Calculated properties

According to r2SCAN on HSE06 geometries, a Sr atom occupying a Zr lattice site neighboring an O vacancy defect in monoclinic ZrO2 (charge -1, spin 1/2, on the O site with 3 Zr at a mean 2.09 Å, about C1 symmetry, nucleus: O with 4 Zr at 2.10 to 2.28 Å, 5.54 Å from the atom with the most spin) has an oxygen-17 quadrupole coupling constant (QCC) of -0.74 MHz and a spin density integrated over the atom's Voronoi cell of 0.011 electrons. At the r2SCAN on HSE06 geometries level, an Y atom occupying a Hf lattice site neighboring an O vacancy defect in HfO2 [#29] (charge 0, spin 1/2, on the O site with 3 Hf at a mean 2.10 Å, about C1 symmetry, nucleus: O with 4 Hf at 2.09 to 2.33 Å, 2.2 Å from the atom with the most spin) (remark: the electron may be partly the host's own; the sign means little, as η is near 1) shows an oxygen-17 quadrupole coupling constant (QCC) of 1.00 MHz. At the HSE06 level, a La atom occupying an Al lattice site neighboring a Si atom occupying an Al lattice site in alpha-Al2O3 [#167] (charge 0, spin 1/2, about C1 symmetry, nucleus: O with 1 Si at 1.71 Å, 2 Al at 1.83 to 1.93 Å and 1 La at 2.55 Å, 1.71 Å from the atom with the most spin) (remark: this charge is never the stable one; the sign means little, as η is near 1) shows an oxygen-17 quadrupole coupling constant (QCC) of -3.60 MHz and an asymmetry parameter η of 0.99.